DFT results

Li3FeO4 (P2/c) | r2SCAN+U | ΔEf: -1.8 eV/atom
RbAu2In2 (C2/m) | DFT-r2SCAN | ΔEf: -0.3 eV/atom
Cu2SnF8 (C2/m) | DFT-r2SCAN | ΔEf: -2.2 eV/atom
Fe4Ru8GaSi3 (R-3m) | DFT-r2SCAN | ΔEf: -0.4 eV/atom
Na3Li2I3Br2 (I4/mmm) | r2SCAN+rVV10 | ΔEf: -1.5 eV/atom
Cs3Sr2CaCl9 (P-3m1) | r2SCAN+rVV10 | ΔEf: -2.7 eV/atom
C22H24Cd2N10O12S2 (P-1) | r2SCAN+rVV10 | ΔEf: -0.2 eV/atom
Ho4CoCd (F-43m) | DFT-r2SCAN | ΔEf: -0.2 eV/atom
PdPt15Zn4 (P4/mmm) | DFT-r2SCAN | ΔEf: -0.3 eV/atom
Ag2InSnCl8 (P2/m) | r2SCAN+rVV10 | ΔEf: -1.1 eV/atom
CsBaAs3 (C2/m) | r2SCAN+rVV10 | ΔEf: -0.9 eV/atom
HgAs2 (P-3m1) | r2SCAN+rVV10 | ΔEf: 0.0 eV/atom
TiNb5Mn6 (Immm) | DFT-r2SCAN | ΔEf: 0.0 eV/atom
KCu2SnF8 (P-1) | r2SCAN+U | ΔEf: -2.3 eV/atom
V3Mo2Cr2 (C2/m) | DFT-r2SCAN | ΔEf: 0.0 eV/atom
PdPt7Si2 (I4/mmm) | DFT-r2SCAN | ΔEf: -0.5 eV/atom
C14 PrOs2 | DFT-r2SCAN | ΔEf: -0.1 eV/atom
KH2PO4 (KDP) (P21/c) | DFT-r2SCAN | ΔEf: -2.0 eV/atom; vs observed: KH2PO4 (I-42d): formation enthalpy = -1568.3 kJ/mol (298 K)
C8H2N10O9 (Fdd2) | r2SCAN+rVV10 | ΔEf: 0.1 eV/atom
CaSc5Bi6 (C2/m) | r2SCAN+rVV10 | ΔEf: -0.9 eV/atom
K2AgMnBr6 (P21/c) | r2SCAN+U+rVV10 | ΔEf: -1.3 eV/atom
FeCo3 (P4/mmm) | DFT-r2SCAN | ΔEf: 0.0 eV/atom
NiHCl4 (P-1) | r2SCAN+U+rVV10 | ΔEf: -0.6 eV/atom
Hg5Te4Se (R3m) | r2SCAN+rVV10 | ΔEf: -0.2 eV/atom
Fr3H2I (P-3m1) | r2SCAN+rVV10 | ΔEf: -0.7 eV/atom
CaMn2AsO4 (C2) | r2SCAN+U | ΔEf: -2.0 eV/atom
Cu6AgSn (P-6m2) | DFT-r2SCAN | ΔEf: 0.1 eV/atom
VCrGaC (P-3m1) | DFT-r2SCAN | ΔEf: -0.3 eV/atom
K3TaBr8 (P63mc) | r2SCAN+rVV10 | ΔEf: -1.5 eV/atom
LaCo2CmO6 (Pmc21) | r2SCAN+U | ΔEf: -2.5 eV/atom
RbK3(TeO3)2 (P321) | DFT-r2SCAN | ΔEf: -1.6 eV/atom
C12H18MoN6O3 (R-3) | r2SCAN+rVV10 | ΔEf: -0.3 eV/atom